Within r2SCAN+rVV10, wurtzite-structure AlN with 33.3% of its cation sites occupied by Y ((0001) film, ε_xx = ε_yy = 0%, single SQS cell (Al₃₂Y₁₆N₄₈), single ferroelectric domain) is found to have an e33 (clamped-ion) of -0.52 C/m², an internal-strain contribution to the piezoelectric constant e33 of 2.62 C/m² and a clamped-ion C33 of 354 GPa.
Within r2SCAN+rVV10, polar o-HfO₂ (Pca2_1) with a cation sublattice that is 12.5% Mo and 6.25% vacant, the vacancies compensating the Mo (σ = 0, Hf₂₆Mo₄O₆₄ SQS (one configuration), monodomain, direction 1 = longest axis, direction 3 = +P defined from the fluorite structure) (remark: functionals disagree widely) is found to have an e33 (clamped-ion) of 0.55 C/m² and an internal-strain contribution to the piezoelectric constant e33 of -2.41 C/m².
polar o-Hf₀.₅Zr₀.₅O₂ co-doped with cation-site Ta (6.25%) and anion-site N (3.12%) (σ = 0, Hf₁₅Zr₁₅Ta₂O₆₂N₂ SQS (one configuration), monodomain, direction 1 = longest axis, direction 3 = +P defined from the fluorite structure) was studied in r2SCAN+rVV10, where its e33 (clamped-ion) equals 0.64 C/m², its internal-strain contribution to the piezoelectric constant e33 equals -2.06 C/m² and its clamped-ion C33 equals 447 GPa.
the polar o-phase of ZrO₂ (Pca2_1) with Si substituting 3.12% of the cations and 1.56% of the O sites left vacant without charge compensation (σ = 0, Zr₃₁SiO₆₃ SQS (one configuration), monodomain, direction 1 = longest axis, direction 3 = +P defined from the fluorite structure) was studied in r2SCAN+rVV10, where its e33 (clamped-ion) equals 0.62 C/m², its internal-strain contribution to the piezoelectric constant e33 equals -2.39 C/m² and its clamped-ion C33 equals 422 GPa.
wurtzite-type Al₀.₇₅Sc₀.₂₅N with zinc substituted on 8.33% and zirconium on 8.33% of the cation sites (unstressed single-domain crystal, disorder represented by a single Al₂₈Sc₁₂Zr₄Zn₄N₄₈ quasirandom cell) was studied in r2SCAN+rVV10, where its e33 (clamped-ion) equals -0.57 C/m², its internal-strain contribution to the piezoelectric constant e33 equals 3.17 C/m² and its clamped-ion C33 equals 361 GPa.
yttrium-doped ZrO₂ in the polar Pca2_1 phase, Y on 6.25% of cation sites with compensating V_O on 1.56% of O sites (single-domain (111) epitaxial film at -3% in-plane biaxial strain, single Zr₃₀Y₂O₆₃ SQS, 1 ∥ long axis, 3 ∥ polarization defined relative to the fluorite phase) was studied in r2SCAN+rVV10, where its e33 (clamped-ion) equals 0.62 C/m², its internal-strain contribution to the piezoelectric constant e33 equals -3.50 C/m² and its clamped-ion C33 equals 454 GPa.
wurtzite-structure Al₀.₇₅Sc₀.₂₅N with 16.7% of its cation sites occupied by Ga (unstressed single-domain crystal, disorder represented by a single Al₂₈Sc₁₂Ga₈N₄₈ quasirandom cell) was studied in r2SCAN+rVV10, where its e33 (clamped-ion) equals -0.60 C/m², its internal-strain contribution to the piezoelectric constant e33 equals 2.62 C/m² and its clamped-ion C33 equals 391 GPa.
Within r2SCAN+rVV10, calcium-doped HfO₂ in the polar Pca2_1 phase, Ca on 3.12% of cation sites with compensating V_O on 1.56% of O sites (single-domain (001) epitaxial film at -2% in-plane biaxial strain, single Hf₃₁CaO₆₃ SQS, 1 ∥ long axis, 3 ∥ polarization defined relative to the fluorite phase) is found to have an e33 (clamped-ion) of 0.62 C/m², an internal-strain contribution to the piezoelectric constant e33 of -1.38 C/m² and a clamped-ion C33 of 463 GPa.
(Mg, Zr)-codoped wurtzite AlN (25% and 25% of cation sites, respectively) with consecutive basal planes filled in turn by the dopants (unstrained single-domain Al₂₄Mg₁₂Zr₁₂N₄₈ supercell) was studied in r2SCAN+rVV10, where its e33 (clamped-ion) equals -0.61 C/m², its internal-strain contribution to the piezoelectric constant e33 equals 2.15 C/m² and its clamped-ion C33 equals 358 GPa.
Ce-alloyed polar Pca2₁ ZrO₂ with Ce on 6.25% of cation sites (single-domain (111) epitaxial film at +3% in-plane biaxial strain, single Zr₃₀Ce₂O₆₄ SQS, 1 ∥ long axis, 3 ∥ polarization defined relative to the fluorite phase) was studied in r2SCAN+rVV10, where its e33 (clamped-ion) equals 0.60 C/m², its internal-strain contribution to the piezoelectric constant e33 equals -2.87 C/m² and its clamped-ion C33 equals 401 GPa.
wurtzite AlN with Sb on 33.3% of the cation sites (stress-free, one quasi-random Al32Sb16N48 cell, single domain) was studied in r2SCAN+rVV10 (remark: the gap is narrow, which makes responses unsure; functionals disagree widely), where its e33 (clamped-ion) equals -0.64 C/m² and its internal-strain contribution to the piezoelectric constant e33 equals 1.52 C/m².
Within r2SCAN+rVV10, wurtzite-structure Al₀.₈₃Sc₀.₁₇N with 8.33% of its cation sites occupied by Lu (unstressed single-domain crystal, disorder represented by a single Al₃₆Sc₈Lu₄N₄₈ quasirandom cell) is found to have an e33 (clamped-ion) of -0.49 C/m², an internal-strain contribution to the piezoelectric constant e33 of 2.66 C/m² and a clamped-ion C33 of 389 GPa.
Within r2SCAN+rVV10, wurtzite AlN with B on 20.8% of the cation sites (stress-free, one quasi-random Al38B10N48 cell, single domain) is found to have an e33 (clamped-ion) of -0.48 C/m², an internal-strain contribution to the piezoelectric constant e33 of 1.45 C/m² and a clamped-ion C33 of 530 GPa.
Within r2SCAN+rVV10, Ga-doped wurtzite Zn₀.₆₇Mg₀.₃₃O with Ga on 12.5% of cation sites and charge-compensating vacancies on 6.25% of cation sites (unstressed single-domain crystal, disorder represented by a single Zn₂₃Mg₁₆Ga₆O₄₈ quasirandom cell) is found to have an e33 (clamped-ion) of -0.36 C/m², an internal-strain contribution to the piezoelectric constant e33 of 2.18 C/m² and a clamped-ion C33 of 282 GPa.
HfO₂ in the polar orthorhombic Pca2_1 phase (single-domain (001) epitaxial film at -1% in-plane biaxial strain, 1 ∥ long axis, 3 ∥ polarization defined relative to the fluorite phase) was studied in r2SCAN+rVV10, where its e33 (clamped-ion) equals 0.65 C/m², its internal-strain contribution to the piezoelectric constant e33 equals -1.76 C/m² and its clamped-ion C33 equals 464 GPa.
Within r2SCAN+rVV10, wurtzite-type GaN with magnesium substituted on 25% and molybdenum on 8.33% of the cation sites (unstressed single-domain crystal, disorder represented by a single Ga₃₂Mg₁₂Mo₄N₄₈ quasirandom cell) (remark: the gap is narrow, which makes responses unsure) is found to have an e33 (clamped-ion) of -0.79 C/m², an internal-strain contribution to the piezoelectric constant e33 of 1.85 C/m² and a clamped-ion C33 of 395 GPa.